Computed values

Crystal & Case & Method & Remark & -1 → -2 charge transition level above the valence band top, atoms fixed in the relaxed structure of charge state -1 [eV] & E$_C$ − E$_t$, vertical transition -1 → -2 [eV] \\
\hline
amorphous Si3N4 & Cd on Si's site, mean over sites & HSE06 hybrid DFT & this method missed its lab check in oxides; a learned potential made the glass & 1.90 & 2.26 \\